DFT results

Q: What does DFT-r2SCAN give for neutral antisite gallium on the arsenic sublattice (Ga(As)) (site 3 of 6) in In6GaPAs6 (P1) (42-site supercell)?
A: The mean radial shift ⟨Δr⟩ of the defect's first neighbours (negative if inward) is -0.006 Å and the largest displacement magnitude among host-lattice atoms is 0.086 Å.

Q: What does DFT-r2SCAN give for a neutral palladium monovacancy (V(Pd)) in BaPdGeSi2 (I4mm) (45-site supercell)?
A: The mean radial shift ⟨Δr⟩ of the defect's first neighbours (negative if inward) is 0.075 Å and the largest displacement magnitude among host-lattice atoms is 0.253 Å.

Task: estimate the DFT-r2SCAN result for a neutral La-on-Ca antisite in CaLaSe2 (I41/amd) (32-atom cell).
Answer: mean radial shift ⟨Δr⟩ of the defect's first neighbours (negative if inward) 0.067 Å and largest displacement magnitude among host-lattice atoms 0.073 Å

Task: estimate the DFT-PBEsol result for a neutral Fe vacancy in FeCo4Al3 (P4/mmm) (32-atom cell).
Answer: mean radial shift ⟨Δr⟩ of the defect's first neighbours (negative if inward) -0.044 Å and largest displacement magnitude among host-lattice atoms 0.081 Å

Q: What does DFT-r2SCAN give for neutral antisite aluminum on the arsenic sublattice (Al(As)) (site 5 of 6) in Ga2AlAs3 (P3m1) (36-site supercell)?
A: The mean radial shift ⟨Δr⟩ of the defect's first neighbours (negative if inward) is 0.013 Å and the largest displacement magnitude among host-lattice atoms is 0.061 Å.

Q: What does DFT-r2SCAN give for a neutral indium monovacancy (V(In)) (site 3 of 3) in Ag2In (P-6m2) (48-site supercell)?
A: The mean radial shift ⟨Δr⟩ of the defect's first neighbours (negative if inward) is -0.046 Å and the largest displacement magnitude among host-lattice atoms is 0.092 Å.

Task: estimate the DFT-r2SCAN result for a neutral Sb vacancy in ZrNbSb (Pnma) (24-atom cell).
Answer: mean radial shift ⟨Δr⟩ of the defect's first neighbours (negative if inward) -0.098 Å and largest displacement magnitude among host-lattice atoms 0.172 Å

Q: What does DFT-r2SCAN give for a neutral indium monovacancy (V(In)) (site 2 of 6) in In3AlAs4 (Cm) (48-site supercell)?
A: The mean radial shift ⟨Δr⟩ of the defect's first neighbours (negative if inward) is -0.289 Å and the largest displacement magnitude among host-lattice atoms is 0.371 Å.

Task: estimate the DFT-r2SCAN result for a neutral Mo vacancy (site 3 of 3) in Hf2TiMo3N6 (P1) (36-atom cell).
Answer: mean radial shift ⟨Δr⟩ of the defect's first neighbours (negative if inward) 0.122 Å and largest displacement magnitude among host-lattice atoms 0.278 Å

Q: What does DFT-r2SCAN give for a neutral Pd vacancy (11-fold site) in BaPd6Si4 (P-6m2) (33-atom cell)?
A: The mean radial shift ⟨Δr⟩ of the defect's first neighbours (negative if inward) is -0.017 Å and the largest displacement magnitude among host-lattice atoms is 0.098 Å.

Task: estimate the r2SCAN+D3(BJ) result for a neutral sulfur monovacancy (V(S)) in LuSBr (Pmmn) (24-site supercell).
Answer: mean radial shift ⟨Δr⟩ of the defect's first neighbours (negative if inward) -0.038 Å and largest displacement magnitude among host-lattice atoms 0.100 Å

Task: estimate the DFT-r2SCAN result for a neutral Ti vacancy (11-fold site) in Ti5GaSi2 (I4/mcm) (32-atom cell).
Answer: mean radial shift ⟨Δr⟩ of the defect's first neighbours (negative if inward) -0.004 Å and largest displacement magnitude among host-lattice atoms 0.200 Å

Task: estimate the DFT-r2SCAN result for a neutral Ag-on-Pt antisite in PtAu4Ag (Cmc21) (36-atom cell).
Answer: mean radial shift ⟨Δr⟩ of the defect's first neighbours (negative if inward) 0.011 Å and largest displacement magnitude among host-lattice atoms 0.021 Å

Q: What does rev-vdW-DF2 give for a neutral Cl vacancy (1-fold site) in MnGe2Cl6 (C2/m) (27-atom cell)?
A: The mean radial shift ⟨Δr⟩ of the defect's first neighbours (negative if inward) is 0.416 Å and the largest displacement magnitude among host-lattice atoms is 0.425 Å.

Q: What does DFT-r2SCAN give for a neutral Ni vacancy (site 1 of 3) in Pt6PdNi8 (C2/m) (30-atom cell)?
A: The mean radial shift ⟨Δr⟩ of the defect's first neighbours (negative if inward) is -0.022 Å and the largest displacement magnitude among host-lattice atoms is 0.037 Å.

Task: estimate the DFT-r2SCAN result for a neutral In-on-Te antisite in In7Te (Fm-3m) (32-atom cell).
Answer: mean radial shift ⟨Δr⟩ of the defect's first neighbours (negative if inward) -0.050 Å and largest displacement magnitude among host-lattice atoms 0.050 Å

Task: estimate the DFT-r2SCAN result for a neutral phosphorus monovacancy (V(P)) in NaAlPH (P63mc) (72-site supercell).
Answer: mean radial shift ⟨Δr⟩ of the defect's first neighbours (negative if inward) -0.241 Å and largest displacement magnitude among host-lattice atoms 0.253 Å

Task: estimate the DFT-r2SCAN result for neutral antisite antimony on the gold sublattice (Sb(Au)) in AuAgSb (F-43m) (24-site supercell).
Answer: mean radial shift ⟨Δr⟩ of the defect's first neighbours (negative if inward) 0.134 Å and largest displacement magnitude among host-lattice atoms 0.188 Å

Task: estimate the r2SCAN+D3(BJ) result for neutral antisite titanium on the molybdenum sublattice (Ti(Mo)) (site 3 of 3) in TiMo3S6Se2 (Pm) (24-site supercell).
Answer: mean radial shift ⟨Δr⟩ of the defect's first neighbours (negative if inward) -0.004 Å and largest displacement magnitude among host-lattice atoms 0.028 Å

Task: estimate the DFT-r2SCAN result for a neutral arsenic monovacancy (V(As)) (site 2 of 6) in InGa3Al2As6 (Pm) (48-site supercell).
Answer: mean radial shift ⟨Δr⟩ of the defect's first neighbours (negative if inward) -0.184 Å and largest displacement magnitude among host-lattice atoms 0.446 Å

Q: What does DFT-r2SCAN give for a neutral niobium monovacancy (V(Nb)) in LuSi2NbO8 (I-4) (48-site supercell)?
A: The mean radial shift ⟨Δr⟩ of the defect's first neighbours (negative if inward) is 0.126 Å and the largest displacement magnitude among host-lattice atoms is 0.252 Å.

Task: estimate the DFT-PBEsol result for a neutral molybdenum monovacancy (V(Mo)) (site 3 of 4) in molybdenum trioxide (P1) (32-site supercell).
Answer: mean radial shift ⟨Δr⟩ of the defect's first neighbours (negative if inward) -0.076 Å and largest displacement magnitude among host-lattice atoms 1.303 Å

Q: What does DFT-r2SCAN give for a neutral titanium monovacancy (V(Ti)) in TiTaNb2C3 (R3m) (28-site supercell)?
A: The mean radial shift ⟨Δr⟩ of the defect's first neighbours (negative if inward) is 0.071 Å and the largest displacement magnitude among host-lattice atoms is 0.105 Å.

Task: estimate the DFT-r2SCAN result for a neutral Au vacancy (site 2 of 7) in PdAu14In (Amm2) (32-atom cell).
Answer: mean radial shift ⟨Δr⟩ of the defect's first neighbours (negative if inward) -0.050 Å and largest displacement magnitude among host-lattice atoms 0.093 Å

Task: estimate the DFT-r2SCAN result for neutral antisite phosphorus on the cobalt sublattice (P(Co)) in BaCo2P2O8 (R-3) (52-site supercell).
Answer: mean radial shift ⟨Δr⟩ of the defect's first neighbours (negative if inward) 0.102 Å and largest displacement magnitude among host-lattice atoms 0.354 Å

Q: What does DFT-r2SCAN give for a neutral Si vacancy (site 3 of 3) in Ti3Nb3Si4 (Amm2) (30-atom cell)?
A: The mean radial shift ⟨Δr⟩ of the defect's first neighbours (negative if inward) is 0.005 Å and the largest displacement magnitude among host-lattice atoms is 0.110 Å.

Q: What does DFT-r2SCAN give for neutral antisite gallium on the aluminum sublattice (Ga(Al)) (site 5 of 6) in GaAl6N3P4 (R3m) (42-site supercell)?
A: The mean radial shift ⟨Δr⟩ of the defect's first neighbours (negative if inward) is 0.000 Å and the largest displacement magnitude among host-lattice atoms is 0.010 Å.

Task: estimate the DFT-r2SCAN result for a neutral molybdenum monovacancy (V(Mo)) in TiMoPd6 (Pmm2) (32-site supercell).
Answer: mean radial shift ⟨Δr⟩ of the defect's first neighbours (negative if inward) 0.002 Å and largest displacement magnitude among host-lattice atoms 0.042 Å

Q: What does DFT-r2SCAN give for a neutral Cl vacancy in LuSb2O4Cl (P4/mmm) (32-atom cell)?
A: The mean radial shift ⟨Δr⟩ of the defect's first neighbours (negative if inward) is 0.009 Å and the largest displacement magnitude among host-lattice atoms is 0.048 Å.

Q: What does DFT-r2SCAN give for a neutral tin monovacancy (V(Sn)) (site 2 of 2) in Pd3Ni3Ag2Sn4 (P2/m) (24-site supercell)?
A: The mean radial shift ⟨Δr⟩ of the defect's first neighbours (negative if inward) is 0.048 Å and the largest displacement magnitude among host-lattice atoms is 0.575 Å.

Task: estimate the DFT-r2SCAN result for a neutral yttrium monovacancy (V(Y)) (11-fold site) in Y6Ga2Al (P-62m) (27-site supercell).
Answer: mean radial shift ⟨Δr⟩ of the defect's first neighbours (negative if inward) 0.007 Å and largest displacement magnitude among host-lattice atoms 0.535 Å

Task: estimate the DFT-PBEsol result for a neutral nickel monovacancy (V(Ni)) (next to 4 Al, 5 Co and 3 Ni) in Co2Ni3Al2 (C2/m) (28-site supercell).
Answer: mean radial shift ⟨Δr⟩ of the defect's first neighbours (negative if inward) -0.028 Å and largest displacement magnitude among host-lattice atoms 0.134 Å